Calculations on Al2BAs3 (space group I-4m2) (pressure: 4 GPa) with r2SCANh yield a theoretical band gap E_g of 1.6 eV.
Calculations on In4HgAs4Te (space group R3m) with HSE06 hybrid DFT yield a theoretical band gap E_g of 0.0 eV.
With rVV10, we obtain for Al4InN2As3 (space group I-4m2) (lattice parameters set to GaAl4N2As3 values) a theoretical band gap E_g of 0.0 eV.
Calculations on TeSeO6 (space group Pnn2) with r2SCAN+D3(BJ) yield a theoretical band gap E_g of 1.9 eV.